Computed values

At the PBEsol level, Zr2FeRbO6 [Amm2, orthorhombic] (at the lattice parameters of KFeZr2O6) shows a largest atomic spin magnetic moment of 3.506 μB.
According to PBEsol, GeSi3O8 [P2/m] (+3% uniaxial strain along [100], other dimensions held) has a mean NN distance of 1.802 Å, a shortest Si–neighbor distance in the first coordination shell of 1.778 Å and a longest Si–neighbour distance in the first coordination sphere of 1.850 Å.
According to LDA, Au3Pt4 [R3m, rhombohedral] (+3% [0001] uniaxial strain, lateral dimensions fixed) has a mean NN distance of 2.787 Å, a shortest Pt–neighbor distance in the first coordination shell of 2.787 Å and a longest Pt–neighbour distance in the first coordination sphere of 2.899 Å.
At the GFN1-xTB (tight binding) level, ordered Sn0.25Ge1.75C [Cm, monoclinic] shows a cell volume per atom of 16.5 A^3/atom.
According to HSE06, GaInScN3 [P3m1, trigonal] (under biaxial strain of -2.4% in the (10-10) plane, other dimensions fixed) has a theoretical VBM–CBM gap of 2.95 eV.
According to MACE-MPA-0+D3(BJ) (machine-learned potential), ordered GaTe0.5Se0.5 [P-3m1, trigonal] has a cell volume per atom of 27.0 A^3/atom.
According to SevenNet-l3i5 (machine-learned potential), Zn2SnSiO6 [R3] has a cell volume per atom of 10.6 A^3/atom.
According to PBE, Hg3AsBi [Cmme] has an enthalpy of formation of 0.15 eV/atom.